Calculated properties

formula & symmetry & functional & result & experiment \\
\hline
CsCaAl4Ge4 & P4/mmm & DFT (PBE) & density ρ 3.90 g/cm3; formation energy with respect to competing phases 11 meV atom⁻¹; E_coh 3.37 eV/atom; electronic DOS g(EF) 0.23 per eV per atom & - \\
half-Heusler YAuSn & F-43m & r2SCAN+rVV10 & density ρ 9.06 g/cm3; E_coh 4.84 eV/atom & - \\
SrPd3 & Pm-3m & r2SCAN meta-GGA & density ρ 9.09 g/cm3; formation energy with respect to competing phases 169 meV atom⁻¹; E_coh 3.89 eV/atom; electronic DOS g(EF) 0.66 per eV per atom & - \\
orthorhombic Ca2AcMg4Ge4 & Immm & r2SCAN meta-GGA & density ρ 4.49 g/cm3; E_coh 3.34 eV/atom; electronic DOS g(EF) 0.231 per eV per atom & - \\
cubic cesium hexafluoroaluminate & - & r2SCAN meta-GGA & density ρ 4.51 g/cm3; formation energy with respect to competing phases 9 meV atom⁻¹; E_coh 4.50 eV/atom & - \\
cubic IrGaSn & F-43m & r2SCAN meta-GGA & density ρ 10.95 g/cm3; formation energy with respect to competing phases 77 meV atom⁻¹; E_coh 4.73 eV/atom; electronic DOS g(EF) 0.51 per eV per atom & - \\
trigonal zirconium phosphite & P-3 & r2SCAN+rVV10 & density ρ 3.08 g/cm3; formation energy with respect to competing phases -19 meV atom⁻¹; E_coh 5.50 eV/atom & - \\
tetragonal LuCo2Si2 & I4/mmm & r2SCAN meta-GGA & density ρ 8.34 g/cm3; formation energy with respect to competing phases -90 meV atom⁻¹; E_coh 5.37 eV/atom; electronic DOS g(EF) 0.39 per eV per atom & - \\
WN2 & P-6m2 & r2SCAN+rVV10 & density ρ 12.39 g/cm3; formation energy with respect to competing phases 83 meV atom⁻¹; E_coh 6.44 eV/atom & WN2 (phase not stated): density 7.7 g/cm³ (298 K) \\
rhombohedral Ac2BiI2 & R-3m & r2SCAN+rVV10 & density ρ 6.98 g/cm3; E_coh 4.11 eV/atom; electronic DOS g(EF) 0.35 per eV per atom & - \\
Nb2TeSe2O13 & C2 & HSE06+D3 & density ρ 4.44 g/cm3; formation energy with respect to competing phases 50 meV atom⁻¹ & - \\
tetragonal CsYBe4N4 & P4/nbm & r2SCAN+rVV10 & density ρ 4.05 g/cm3; formation energy with respect to competing phases 17 meV atom⁻¹; E_coh 5.23 eV/atom & - \\
Na2SiTeO6 & P-1 & r2SCAN meta-GGA & density ρ 4.34 g/cm3 & - \\
hexagonal LiTm2AsS2 & P6_3/mmc & r2SCAN meta-GGA & density ρ 6.32 g/cm3; formation energy with respect to competing phases 49 meV atom⁻¹ & - \\
triclinic Bi3Rh3W5O24 & P1 & r2SCAN meta-GGA & density ρ 8.36 g/cm3; formation energy with respect to competing phases 49 meV atom⁻¹; E_coh 5.53 eV/atom & - \\
rhombohedral rubidium tin trichloride & R3c & r2SCAN+rVV10 & density ρ 3.25 g/cm3; formation energy with respect to competing phases 24 meV atom⁻¹; E_coh 3.31 eV/atom & - \\